Calculated properties

Calculations on InKI₃ in R3 with WC yield an E_form of -1.2 eV per atom. Calculations on TiZrPb₂O₆ in P4mm with r2SCAN yield an E_form of -2.7 eV per atom. With MACE-MPA-0 (machine-learned potential), we obtain for TaTi₃C₃ in Cmcm an E_form of -0.8 eV per atom. Calculations on Pt₃S₃Se₂Te in P3m1 with optPBE-vdW (remark: doubtful: it includes the strain energy of another functional's geometry) yield an E_form of 0.0 eV per atom. Calculations on CoNiPt2 in P-6m2 with SOGGA yield an E_form of 0.0 eV per atom. Calculations on Ti3Pd13 in P-6m2 with MACE-MPA-0 (machine-learned potential) yield an E_form of -0.5 eV per atom. With LAK, we obtain for In₃Rh₂Ti₃ in P6̄2m (remark: doubtful: it includes the strain energy of another functional's geometry) an E_form of -0.5 eV per atom. Calculations on NbWTi4Si2C8 in Pm with PBEsol yield an E_form of 0.0 eV per atom. Calculations on AlCoMn in I4mm with PBEsol yield an E_form of -0.2 eV per atom. With r2SCAN, we obtain for RhAuCs₂F₆ in Fm3̄m an E_form of -2.1 eV per atom. Calculations on iodide of Millon's base (Hg₂NI) with LDA (remark: doubtful: it includes the strain energy of another functional's geometry) yield an E_form of 0.1 eV per atom. Calculations on ZrTiV3Fe in R3m with PET-OMat-S (machine-learned potential) yield an E_form of -0.1 eV per atom. Calculations on ZnMgSeTe in Cc with PET-OMAD-S (machine-learned potential) yield an E_form of -0.8 eV per atom. With r2SCAN, we obtain for ZnRh₂Ba₂ in Immm an E_form of -0.3 eV per atom. Calculations on Ni₇Co in Fm3̄m with RPA@PBEsol (remark: doubtful: it includes the strain energy of another functional's geometry) yield an E_form of 0.0 eV per atom. Calculations on Sn2TaTe6 in C2/m with r²SCAN+rVV10 yield an E_form of -0.2 eV per atom. Calculations on NbScPbBaO₆ in R3 with SOGGA (remark: doubtful: it includes the strain energy of another functional's geometry) yield an E_form of -2.8 eV per atom. Calculations on Bi₈Te₃ in R3̄m with MACE-MPA-0 (machine-learned potential) yield an E_form of -0.1 eV per atom. With BLYP, we obtain for SnGe₃SSe₃ in Cm (remark: doubtful: it includes the strain energy of another functional's geometry) an E_form of -0.2 eV per atom. Calculations on CaB₂GeO₆ in R3̄ with HSE06 yield an E_form of -2.5 eV per atom. With MACE-MPA-0 (machine-learned potential), we obtain for Pb2BiNbO6 in C2/m an E_form of -1.8 eV per atom. Calculations on Co₈MoWTi₂ in P3m1 with optB88-vdW (remark: doubtful: it includes the strain energy of another functional's geometry) yield an E_form of -0.2 eV per atom. Calculations on AlCu₃Co in I4mm with SCAN+rVV10 (remark: doubtful: it includes the strain energy of another functional's geometry) yield an E_form of -0.1 eV per atom. With MACE-MPA-0 (machine-learned potential), we obtain for Mo₈Nb in I4/mmm an E_form of 0.0 eV per atom.